PBEsol predicts that a Sn_Sb center (site 3 of 3) in Mo2Sb3 (No. 12) (sublattice concentration 1/18) (remark: doubtful: the average over energy may be far from the value at the Fermi level itself, and can even change the other way) has a DOS near EF (about ±0.4 eV) of 0.487 states/eV per atom.

LDA gives VTi3C3N(11-20) surface (No. 160) (7.5 Å slab) an E_vac − EF of 4.13 eV.